* ScInGa2O6 (#146), biaxial ε∥ = +3%, (0001) plane: GGA-PBE atomic volume 12 A^3/atom
* GeBiSbTe4 (#160), biaxial ε∥ = +1%, (0001) plane: HSE06 (remark: doubtful: the step to a band edge, which was taken from another method's bands, may not hold here) calculated bandgap 0.2 eV [experiment: unstrained GeBiSbTe4 (trigonal, R-3m): band gap 0.2 eV]
* GeSi3C6 (#8), biaxial ε∥ = +1.2%, (010) plane: r²SCAN DOS within ~0.2 eV of EF 0.121 states/eV per atom, strain energy per atom 2.604 meV atom⁻¹, mean in-plane stress (negative in compression) 3.618 GPa
* Ge2SSe, ultrathin sheet, +1.5% in-plane biaxial strain: GGA-PBEsol strain energy per atom 3.020 meV atom⁻¹, average in-plane stress (tensile positive) 0.949 N/m